[r2SCAN+rVV10] Pb2LaUS6 [R3]: mean electron mass = 11.00 m_e
[r2SCAN+U] ZnMnO(AsO4) [Pnma]: mean electron mass = 1.20 m_e
[r2SCAN+U] Na3V3O8 [C2/m]: mean electron mass = 29.00 m_e
[r2SCAN+rVV10] RbK2ZnCl5 [I4/mcm]: mean electron mass = 0.48 m_e
[r2SCAN+rVV10] C2H12Br4HgN6 [C2/c]: mean electron mass = 1.00 m_e
[r2SCAN] KSiBO4 [P31c]: mean electron mass = 0.54 m_e
[r2SCAN] SrCa3Hf4O12 [Pm]: mean electron mass = 0.88 m_e
[r2SCAN] Rb2Hg(SeO3)2 [R-3m]: mean electron mass = 0.53 m_e
[r2SCAN+rVV10] C17H18ClNO [P-1]: mean electron mass = 12.00 m_e
[r2SCAN] Rb3Np2O5F2 [I4/mmm]: mean electron mass = 5.30 m_e
[r2SCAN+rVV10] RbYCuCl5 [C2/c]: mean electron mass = 1.10 m_e
[r2SCAN+U] Sr2Y4Cu2Fe2O13 [C2/c]: mean electron mass = 2.20 m_e
[r2SCAN] swedenborgite (NaBe4SbO7): mean electron mass = 0.61 m_e
[r2SCAN] NaAc2OsO6 [P21/c]: mean electron mass = 3.90 m_e
[r2SCAN+rVV10] InSiPo [R-3m]: mean electron mass = 0.13 m_e
[r2SCAN+rVV10] TeS2 [C2]: mean electron mass = 0.88 m_e
[r2SCAN] TcO(SO4) [C2/c]: mean electron mass = 3.60 m_e
[r2SCAN+rVV10] Rb3Tm3ThTe8 [R-3m]: mean electron mass = 0.71 m_e
[r2SCAN+rVV10] GaSiSe3 [P-31m]: mean electron mass = 0.27 m_e
[r2SCAN+U] NaFeGe2O6 [C2/c]: mean electron mass = 44.00 m_e
[r2SCAN+rVV10] K3Nd2TmSe6 [C2/m]: mean electron mass = 0.54 m_e
[r2SCAN+rVV10] C5H11N3S [P21/c]: mean electron mass = 2.00 m_e
[r2SCAN] Rb3Sm(BO3)2 [P-3m1]: mean electron mass = 0.55 m_e
[r2SCAN] TlSmMo2O8 [P4/nnc]: mean electron mass = 1.50 m_e
[r2SCAN] LiAcRuH6 [P-6m2]: mean electron mass = 1.20 m_e
[r2SCAN] Ba4InNbO8 [Cmmm]: mean electron mass = 1.30 m_e
[r2SCAN] TlSc(CO3)2 [C2/c]: mean electron mass = 1.50 m_e
[r2SCAN+U] Na2VO(SO4)2 [P212121]: mean electron mass = 14.00 m_e
[r2SCAN] CaTiO3 [P4mm]: mean electron mass = 0.73 m_e
[r2SCAN+rVV10] C8H22I4N2Pb [P21/c]: mean electron mass = 0.46 m_e
[r2SCAN+rVV10] CsAgPmCl5 [C2/c]: mean electron mass = 0.75 m_e
[r2SCAN] Ba3CrO6 [Cmc21]: mean electron mass = 19.00 m_e